Computed values

amorphous SiO2 with 4.1 OH groups/nm², C atom (in C4H11OSi; bonded to 3 H and Si; one of 2 alike) of the adsorbed product of the step O-H* + SiMe3(OEt) → O-SiMe2(OEt)* + CH4, adsorbed at an areal density of 0.69/nm² by HSE06 ΔSCF on r²SCAN+rVV10 geometries (remark: its lab check passed, but had no case like this; one small patch, and a learned potential made the glass; the surface is metastable, as it has a lower form; the product may have lower forms) => C 1s core ionization energy (relative to the vacuum level of the surface with no adsorbate, calibrated using one experimental peak) 289.87 eV
(-111)-oriented monoclinic HfO2 after surface hydroxylation (2.3 × 10¹⁴ terminal and 2.3 × 10¹⁴ bridging OH groups/cm²), C atom (bonded to 2 H, C and S) of intact adsorbed EtSH, adsorbed at an areal density of 0.76/nm² by HSE06 ΔSCF on r²SCAN+rVV10 geometries (remark: its lab check passed, but had no case like this) => C 1s core ionization energy (relative to the vacuum level of the surface with no adsorbate, calibrated using one experimental peak) 290.50 eV
bare Ru(0001) slab, C atom (bonded to H, 2 C and Ru; one of 4 alike) of intact adsorbed tricarbonyl(1,3-cyclohexadiene)ruthenium, adsorbed at an areal density of 0.99/nm² by PBEsol ΔSCF on r²SCAN+rVV10 geometries (remark: its lab check passed, but had no case like this; at best metastable, as a reacted form is lower; a charge-transfer final state, so the main line may lie higher) => BE(C 1s) relative to the Fermi edge with single-line experimental calibration 284.09 eV
gaseous diethoxy(methyl)silane (SiHMe(OEt)2), C atom (bonded to 3 H and Si), single molecule in vacuum by HSE06 ΔSCF on r²SCAN+rVV10 geometries => C 1s core ionization energy (vacuum-level reference, calibrated using one measured peak) 290.04 eV, C 1s XPS peak shift in binding energy, referenced to C with 4 bonded H neighbours in CH4 vapour -0.80 eV
bare Cu(111) slab, C atom (in C6H15InN; bonded to 2 H, N and C) of reacted (3-dimethylaminopropyl)dimethylindium (split into C6H15InN (on Cu) and CH3 (on Cu)), adsorbed at an areal density of 1.14/nm² by r²SCAN ΔSCF on r²SCAN+rVV10 geometries (remark: its lab check passed, but had no case like this; other products may be lower) => BE(C 1s) relative to the Fermi edge with single-line experimental calibration 285.71 eV
amorphous Al2O3 with 7.2 OH per nm², C atom (in a molecule with no bond to the surface; bonded to H and 2 C; one of 2 alike) of intact adsorbed thiophene, coverage 0.90 per nm² by PBEsol ΔSCF on r²SCAN+rVV10 geometries (remark: its lab check passed, but had no case like this; one small patch, and a learned potential made the glass; the surface is metastable, as it has a lower form; a bond of the surface opens) => C 1s core ionization energy (relative to the vacuum level of the surface with no adsorbate, calibrated using one experimental peak) 289.61 eV
bare TiN(100), C atom (bonded to 2 H and 2 C; one of 2 alike) of intact adsorbed (benzene)(1,3-cyclohexadiene)ruthenium, coverage 0.86 per nm² by PBEsol ΔSCF on r²SCAN+rVV10 geometries (remark: its lab check passed, but had no case like this; partly dissociated, with a bond stretched by over 18%; the hole is probably overscreened in this small cell; a charge-transfer final state, so the main line may lie higher) => BE(C 1s) relative to the Fermi edge with single-line experimental calibration 285.67 eV
bare Ir(111) slab, C atom (bonded to O and Mo; one of 3 alike) of intact adsorbed Mo(CO)6, adsorbed at an areal density of 0.98/nm² by PBEsol ΔSCF on r²SCAN+rVV10 geometries (remark: its lab check passed, but had no case like this; at best metastable, as a reacted form is lower) => BE(C 1s) relative to the Fermi edge with single-line experimental calibration 285.68 eV